Calculations on B on Si's site next to Cl on C's site in 4H-SiC [P63mc] (4H polytype, charge +1, spin 1/2, on the hexagonal site of C and the quasi-cubic site of Si, about C1 symmetry, nucleus: C with 4 Si at 1.83 to 1.91 Å, 1.83 Å from the atom with the most spin) with DD-PBE0 on HSE06 geometries yield a carbon-13 contact hyperfine coupling of 29.7 MHz, a dipolar part of the ¹³C hyperfine interaction, (A∥ − A_iso)/2 of 1.49 MHz and an atomic spin population (Voronoi partitioning) of 0.028 electrons.